Calculated properties

Within PBEsol ΔSCF on r2SCAN+rVV10 geometries, a surface Hf atom (bonded to 4 F and 4 O; 2.2 Å below the adsorbate-free surface's top heavy atom) beside intact adsorbed HNMe2 on fluorinated monoclinic HfO2(-111) surface (18.3 F/nm²) (θ = 0.76 nm⁻²) (remark: its lab check passed, but had no case like this; the surface is metastable, as it has a lower form; a bond of the surface opens; less sure for a transition metal in a compound) is found to have a Hf 4f7/2 relative binding energy (substrate line set to zero) of 0.92 eV.